Calculated properties

WMoRhAl9 in P312
functional: r2SCAN
crystal density: 5.810 g/cc
mean nearest-neighbour distance: 2.695 angstrom
unit-cell edge length a: 4.847 angstrom
c-axis lattice parameter: 8.786 angstrom
mean bond length between the Rh site and its 12 nearest neighbours: 2.731 angstrom

ScPdIn in Cmcm
functional: r2SCAN
crystal density: 7.735 g/cc
mean nearest-neighbour distance: 2.803 angstrom
unit-cell edge length a: 4.758 angstrom
lattice constant b: 8.242 angstrom
c-axis lattice parameter: 5.828 angstrom
mean bond length between the In site and its 12 nearest neighbours: 3.077 angstrom